Task: estimate the r2SCAN result for a Ga atom (neighbours O at 1.87, 1.90, 1.94 and 2.08 Å; H at 1.69 Å; nearest metal Ga at 2.85 Å; 1.69 Å from the defect) at interstitial H (charge -1; as H on metal; nearest metals Ga at 1.7 Å, Ga at 1.8 Å, Ga at 3.2 Å, Ga at 3.3 Å and Ga at 3.6 Å) in amorphous gallium-zinc oxide (2:1 Ga:Zn) (remark: such values missed their lab check; a learned potential made the glass; usually not the lowest form at this charge; includes a lasting rearrangement of the glass).
Answer: C_Q(⁷¹Ga) -11.6 MHz and quadrupolar asymmetry 0.68